Computed values

1. reaction HI* → H* + I* on Ru(0001) precovered with 3.1 Me-amd per nm², 1.59 nm² cell, Me-amd: N,N'-dimethylacetamidinate: optB88-vdW//rev-vdW-DF2 (remark: the same calculation in rev-vdW-DF2 missed its lab check on clean surfaces' barriers; any barrier to entering the layer is left out; the saddle is mainly another motion than the bond's breaking) energy of the transition state relative to the gas-phase reactant 0.05 eV
2. elementary step H2O(ads) → OH(ads) + H(ads) on Mo(110) at a toluene precoverage of 1.1 nm⁻², slab area 1.75 × 10⁻¹⁴ cm² per cell: RPBE//rev-vdW-DF2 (remark: any barrier to entering the layer is left out) energy of the transition state relative to the gas-phase reactant 0.36 eV